Task: estimate the revPBE result for a sheet of SnGe₂Bi₃Sb₃Se₁₂ (remark: doubtful: it includes the strain energy of another functional's geometry).
Answer: mixing energy relative to isostructural GeBiSbSe₄ and SnBiSbSe₄ sheets -1.854 meV/atom